First-principles data

crystal  space group  system  theory  remark  result  experiment
LaTaO4  Cmc21  -3.6% biaxial strain in the (010) plane  HSE06  -  theoretical lowest direct band-gap energy E_dir 5.433 eV  -
PZT 50/50  Cm  -4.5% biaxial (010) strain at constant perpendicular cell length  LDA  -  strain energy 58.46 meV/atom; direction-averaged in-plane stress σip (positive for tension) -17.42 GPa  -
Hf2Se3Te  P3m1  under uniaxial strain of -2.25% in the [1-100] direction, other dimensions fixed  r²SCAN+D3(BJ)  -  density of states within about 0.2 eV of the Fermi energy 0.157 states/eV per atom; strain energy 4.915 meV/atom; uniaxial stress σ (positive in tension) -2.617 GPa  -
Hg5S3Te2  I-4m2  -  PBEsol  without LO-TO splitting  highest-frequency Γ mode without LO–TO splitting 247 cm-1  -
SiGeBi2Se6  P31m  -  PET-OMat-S+D3(BJ) (machine-learned potential)  -  formation energy -0.36 eV atom⁻¹  -
BeCu2SiS4  I-42m  -  HSE06  -  theoretical VBM–CBM gap 2.73 eV  -
Fe2Ni3Pd  P4/mmm  -  SevenNet-l3i5 (machine-learned potential)  -  second-order elastic constant C44 93.73 GPa; Hill-averaged Poisson ratio 0.347; polycrystalline longitudinal elastic wave velocity vl 5.634 km/s; vt (polycrystal) 2.724 km/s; Debye temperature (elastic) 398.6 K  -
LiTlS  P3m1  -  MACE-MPA-0 (machine-learned potential)  -  lowest Γ-point phonon frequency excluding acoustic modes (imaginary reported as negative) 98.25 cm-1  -
HfZr2S6  P-31m  -  HSE06+D3(BJ)  -  theoretical lowest direct band-gap energy E_dir 2.288 eV  -
tin dioxide  I-4  -  HSEsol  -  theoretical lowest direct band-gap energy E_dir 4.045 eV  SnO2 (tetragonal, P42/mnm): band gap 3.6 eV
NbMoSi  P-62m  -  r²SCAN  -  D_calc 7.815 g/cm³; mean nearest-neighbour (NN) spacing 2.561 angstrom; lattice constant a 6.920 angstrom; c-axis lattice parameter 3.335 angstrom; avg. NN distance at the Nb site (11 neighbors) 2.830 angstrom  -
PbPtO4  Cmmm  in the unit cell of SnPtO4  r²SCAN  -  density of states within about 0.2 eV of the Fermi energy 0.101 states/eV per atom  -
Zr2BTe  R-3m  -  HSE12s  -  lowest Γ-point phonon frequency excluding acoustic modes (imaginary reported as negative) 132.0 cm-1  -
HfAuIn  F-43m  (001) biaxial strain, ε = -1%  r²SCAN  -  strain energy 2.621 meV/atom; direction-averaged in-plane stress σip (positive for tension) -1.893 GPa  -
Mn2FeSi  P4/mmm  in the unit cell of Mn2FeZn  PBEsol  without LO-TO splitting  highest-frequency Γ mode without LO–TO splitting 339 cm-1  -
Sn2Ge2SSe3  R3m  -  r²SCAN  -  lattice constant a 4.018 angstrom; c-axis lattice parameter 43.51 angstrom; D_calc 5.338 g/cm³; mean nearest-neighbour (NN) spacing 2.704 angstrom; minimum first-shell distance around Sn 2.701 angstrom; longest Sn bond length in the first coordination shell 3.335 angstrom  -
CsRbHgF6  P3m1  -  r²SCAN+rVV10  doubtful: it includes the strain energy of another functional's geometry  formation energy -1.99 eV atom⁻¹  -
Na2BaSrSb2  P-4m2  in the unit cell of Na2BaSrAs2  HISS  -  lowest Γ-point phonon frequency excluding acoustic modes (imaginary reported as negative) 58.84 cm-1  -
HfZrRh2As2  P-4m2  -  PBEsol+U  -  theoretical lowest direct band-gap energy E_dir 0.905 eV  -
In3Ga2Al2Sb7  R3m  -  PBEsol  without LO-TO splitting  highest-frequency Γ mode without LO–TO splitting 314 cm-1  -
Sc2SbS  P-6m2  -  PET-MAD-S 1.6 (machine-learned potential)  -  incompressibility 79 GPa  -
YAuIn5  P4/mmm  -  PET-OMAD-S (machine-learned potential)  -  G_Hill 14.46 GPa; E_VRH 40.29 GPa; second-order elastic constant C11 83.85 GPa; second-order elastic constant C12 42.97 GPa; second-order elastic constant C13 58.17 GPa; second-order elastic constant C33 78.65 GPa  -
Mg4HfSiO8  F-43m  -  PET-OMat-S (machine-learned potential)  -  lowest Γ-point phonon frequency excluding acoustic modes (imaginary reported as negative) 138.7 cm-1; κl,avg (300 K) 6.454 W m-1 K-1; average lattice thermal conductivity of the isotopically pure crystal at 300 K 6.503 W m-1 K-1  -
α-lithium oxide  -  [110] axis strained uniaxially by +2.4%  LDA  -  strain energy 2.012 meV/atom; uniaxial stress σ (positive in tension) 3.950 GPa  -
Ba2N2H  C2/c  +2% biaxial (001) strain at constant perpendicular cell length  PBEsol  -  density of states within about 0.2 eV of the Fermi energy 0.430 states/eV per atom; strain energy 3.323 meV/atom; direction-averaged in-plane stress σip (positive for tension) 1.242 GPa  -
YRu2P2  I4/mmm  in the unit cell of ScRu2P2  r²SCAN  -  mean nearest-neighbour (NN) spacing 2.441 angstrom; avg. NN distance at the Y site (16 neighbors) 3.044 angstrom  -
Ag2CdSiS4  Pmn21  +0.8% biaxial strain in the (010) plane  HSE06  without LO-TO splitting  highest-frequency Γ mode without LO–TO splitting 525 cm-1  -
BeMg3SeTe3  P3m1  -  r²SCAN  -  lowest Γ-point phonon frequency excluding acoustic modes (imaginary reported as negative) 33.51 cm-1  -
AlB2N2P  I-4m2  -  LDA  -  vt (polycrystal) 7.311 km/s; Debye temperature (elastic) 1148 K  -
ScInN2  Pmn21  -  LDA  -  theoretical lowest direct band-gap energy E_dir 1.569 eV  -
TiRh2NiB  P4/mmm  -  HSE06  -  density of states within about 0.2 eV of the Fermi energy 0.149 states/eV per atom; near-EF spin polarization 78.05 %; G_Hill 77.97 GPa; E_VRH 207.3 GPa; second-order elastic constant C11 333.8 GPa; second-order elastic constant C12 160.4 GPa  -
BaPdAlIn  R3m  -  PET-MAD-S 1.6 (machine-learned potential)  -  volume per atom 27.1 Å3/atom  -